Crystal	Space group	System	Theory	Result
Sn2Ni3Cu2	C2/m, monoclinic	under biaxial strain of +1.5% in the (001) plane, other dimensions fixed	DFT-PBEsol	calculated band gap 0.0 eV
SnSeO5	C2/c, monoclinic	at 1.5 gigapascals	DFT-PBEsol	mean electron mass 0.46 m_e
Zr2YN3	I4/mmm, tetragonal	-	DFT (LDA)	density of states within about 0.2 eV of the Fermi level 0.274 states/eV per atom
Pb3CdTe4	R-3m	+1.2% biaxial strain in the (0001) plane	DFT-PBEsol	mean electron mass 0.13 m_e